DFT results

Within r²SCAN, tetragonal Ga₂Pt₄Sr (P4₂/mnm) is found to have a lightness (L*) of 79, a color coordinate a* of -2, a CIELAB b* (+ yellow, − blue) of 1 and a C* (CIELAB color) of 2.

Within r²SCAN, tetragonal Cu₃IrSc₄ (P4/mmm) is found to have a lightness (L*) of 70, a color coordinate a* of 1, a CIELAB b* (+ yellow, − blue) of 12 and a C* (CIELAB color) of 12.

monoclinic Sc₆SbP₃S₂ (C2/m) was studied in r²SCAN, where its lightness (L*) equals 64, its color coordinate a* equals 1, its CIELAB b* (+ yellow, − blue) equals -4 and its C* (CIELAB color) equals 4.

Ti2Ni-type CoHf₂ was studied in r²SCAN, where its lightness (L*) equals 79, its color coordinate a* equals 1, its CIELAB b* (+ yellow, − blue) equals 0.00 and its C* (CIELAB color) equals 1.

La2Ni3AuSi4 (P-4m2) was studied in r²SCAN, where its lightness (L*) equals 73, its color coordinate a* equals -1, its CIELAB b* (+ yellow, − blue) equals 1 and its C* (CIELAB color) equals 1.

orthorhombic LaGeF (Cmcm) was studied in r²SCAN, where its lightness (L*) equals 70, its color coordinate a* equals -3, its CIELAB b* (+ yellow, − blue) equals 8 and its C* (CIELAB color) equals 9.

orthorhombic Ga₃RhSc₄ (Pmm2) was studied in r²SCAN, where its lightness (L*) equals 75, its color coordinate a* equals 5, its CIELAB b* (+ yellow, − blue) equals 5 and its C* (CIELAB color) equals 7.

tetragonal Pt₂YB₂C (I4/mmm) was studied in r²SCAN, where its lightness (L*) equals 68, its color coordinate a* equals 1, its CIELAB b* (+ yellow, − blue) equals -3 and its C* (CIELAB color) equals 4.

orthorhombic CuBa₂Sb₃ (Fmmm) was studied in r²SCAN+rVV10, where its lightness (L*) equals 73, its color coordinate a* equals 1, its CIELAB b* (+ yellow, − blue) equals 0.00 and its C* (CIELAB color) equals 1.

Mg4ZnGa (R-3m) was studied in r²SCAN, where its lightness (L*) equals 75, its color coordinate a* equals -13, its CIELAB b* (+ yellow, − blue) equals -23 and its C* (CIELAB color) equals 27.

Within r²SCAN, tetragonal AlPdTi₂ (P4/mmm) is found to have a lightness (L*) of 76, a color coordinate a* of 3, a CIELAB b* (+ yellow, − blue) of 3 and a C* (CIELAB color) of 4.

Within r²SCAN, Mn2RhAuN (P4/mmm) is found to have a lightness (L*) of 77, a color coordinate a* of -3, a CIELAB b* (+ yellow, − blue) of 1 and a C* (CIELAB color) of 3.

Mo6PtGe (Pm-3) was studied in r²SCAN, where its lightness (L*) equals 85, its color coordinate a* equals -1, its CIELAB b* (+ yellow, − blue) equals 3 and its C* (CIELAB color) equals 3.

rhombohedral Pd₂La₂Se (R3̄m) was studied in r²SCAN+rVV10, where its lightness (L*) equals 68, its color coordinate a* equals 5, its CIELAB b* (+ yellow, − blue) equals -1 and its C* (CIELAB color) equals 5.

Within r²SCAN, rhombohedral InPt₈Ba₃ (R3m) is found to have a lightness (L*) of 79, a color coordinate a* of 0.00, a CIELAB b* (+ yellow, − blue) of 5 and a C* (CIELAB color) of 5.

monoclinic RhSrSb (P2₁/c) was studied in r²SCAN+rVV10, where its lightness (L*) equals 74, its color coordinate a* equals 1, its CIELAB b* (+ yellow, − blue) equals 5 and its C* (CIELAB color) equals 6.

tetragonal Ir₆CoCr (P4/mmm) was studied in r²SCAN, where its lightness (L*) equals 86, its color coordinate a* equals 1, its CIELAB b* (+ yellow, − blue) equals -2 and its C* (CIELAB color) equals 2.

Cu2Ge (P-62m) was studied in r²SCAN, where its lightness (L*) equals 83, its color coordinate a* equals -4, its CIELAB b* (+ yellow, − blue) equals 1 and its C* (CIELAB color) equals 4.

GaZr2Te4 (C2/m) was studied in r²SCAN+rVV10, where its lightness (L*) equals 60, its color coordinate a* equals 12, its CIELAB b* (+ yellow, − blue) equals -2 and its C* (CIELAB color) equals 12.

Within r²SCAN, cubic Co₃Fe₅ (Im3̄m) is found to have a lightness (L*) of 77, a color coordinate a* of 2, a CIELAB b* (+ yellow, − blue) of -2 and a C* (CIELAB color) of 3.

Within r²SCAN, MgGa6 (P4/nbm) is found to have a lightness (L*) of 91, a color coordinate a* of -1, a CIELAB b* (+ yellow, − blue) of -1 and a C* (CIELAB color) of 2.

Within r²SCAN+rVV10, monoclinic Sn₄AsTe₂S (P2/m) is found to have a lightness (L*) of 87, a color coordinate a* of 0.00, a CIELAB b* (+ yellow, − blue) of 1 and a C* (CIELAB color) of 1.

Within r²SCAN, orthorhombic Pt₄Y₃Si₄ (Immm) is found to have a lightness (L*) of 75, a color coordinate a* of 0.00, a CIELAB b* (+ yellow, − blue) of 5 and a C* (CIELAB color) of 5.

tetragonal Ga₆ZrSc (P4/mmm) was studied in r²SCAN, where its lightness (L*) equals 83, its color coordinate a* equals -1, its CIELAB b* (+ yellow, − blue) equals -2 and its C* (CIELAB color) equals 2.